Computed values

According to DFT-PBEsol, hexagonal Co (P6₃/mmc, #194) ([11̄00] shear on (0001) at fixed hydrostatic p = 4 GPa, other σij relaxed, σ and ε taken with respect to the unsheared state at p) has a true stress in shear at 1.4% strain of 1.65 GPa, a true stress in shear at 3.5% strain of 4.05 GPa, a true stress in shear at 7% strain of 7.36 GPa, a true stress in shear at 8.8% strain of 8.27 GPa, a true stress in shear at 9.5% strain of 8.37 GPa and a true stress in shear at 10.5% strain of 8.20 GPa.

At the RPBE level, an ordered alloy with carbon at a site fraction x = 1/8 on the phosphorus sublattice of InP (F4̄3m, #216) (In₈P₇C (F4̄3m), uncharged cell, pure shear stress on (111) along [112̄], other stresses zero) shows a true stress in shear at 37.6% strain of 4.06 GPa and a true stress in shear at 38.5% strain of 3.26 GPa.

According to RPBE, ZnTe (F-43m) (in shear on (111) along [11-2], other stresses relaxed) has a true stress in shear at 1.4% strain of 0.23 GPa, a true stress in shear at 3.5% strain of 0.57 GPa, a true stress in shear at 7% strain of 1.07 GPa, a true stress in shear at 10.5% strain of 1.51 GPa, a true stress in shear at 14% strain of 1.88 GPa and a true stress in shear at 17.5% strain of 2.19 GPa.

At the DFT-r2SCAN level, cubic NiAl (Pm3̄m, #221) (fully relaxed (001)[100] shear deformation) shows a true stress in shear at 1.4% strain of 1.86 GPa, a true stress in shear at 3.5% strain of 4.64 GPa, a true stress in shear at 7% strain of 9.21 GPa, a true stress in shear at 10.5% strain of 13.4 GPa, a true stress in shear at 14% strain of 16.9 GPa and a true stress in shear at 17.5% strain of 19.8 GPa.

According to DFT-r2SCAN, cubic Ru (Fm3̄m, #225) (fully relaxed (110)[11̄0] shear deformation) (remark: past the first instability in r2SCAN) has a true stress in shear at 14% strain of 19.3 GPa, a true stress in shear at 17.5% strain of 23.6 GPa, a true stress in shear at 21% strain of 26.8 GPa, a true stress in shear at 24.5% strain of 28.6 GPa, a true stress in shear at 26.4% strain of 28.9 GPa and a true stress in shear at 28% strain of 28.8 GPa.

According to DFT-r2SCAN, cubic CoFe (Pm3̄m, #221) (fully relaxed (110)[11̄1] shear deformation) has a true stress in shear at 21% strain of 13.5 GPa, a true stress in shear at 22.8% strain of 13.3 GPa and a true stress in shear at 24.5% strain of 12.8 GPa.

At the DFT-r2SCAN level, tetragonal TiO₂ (P4₂/mnm, #136) (rutile-type structure, shear on (010) along [001], other stresses relaxed) (remark: past the first instability in r2SCAN) shows a true stress in shear at 38.5% strain of 27.8 GPa.

At the DFT-PBEsol level, cubic MgAl₂O₄ (Fd3̄m, #227) (spinel, (111)[112̄] shear, all other stress components relaxed) shows a true stress in shear at 21% strain of 8.78 GPa, a true stress in shear at 24.5% strain of 9.57 GPa, a true stress in shear at 28% strain of 10.7 GPa and a true stress in shear at 31.5% strain of 12.4 GPa.

According to DFT-r2SCAN, hexagonal CdSe (P6₃mc, #186) (wurtzite, (101̄0)[1̄21̄0] shear, all other stress components relaxed) has a true stress in shear at 21% strain of 2.11 GPa, a true stress in shear at 24.5% strain of 2.21 GPa, a true stress in shear at 28% strain of 2.27 GPa, a true stress in shear at 31.5% strain of 2.24 GPa and a true stress in shear at 35% strain of 2.06 GPa.